Within r²SCAN+D3(BJ), a 2D form of Hf$_{2}$S$_{6}$Ti (space group #12) (1 ML) is found to have a mean distance to the nearest neighbour of 2.476 Å, a height between the outermost atoms of 2.916 Å, a lattice constant a of 3.563 Å and a lattice constant b of 18.48 Å.
Within DFT-r2SCAN, a neutral Ti vacancy defect in B1 titanium(IV) carbide (supercell size: 32 atoms) is found to have a density of states within about 0.4 eV of the Fermi level of 0.226 states/eV per atom.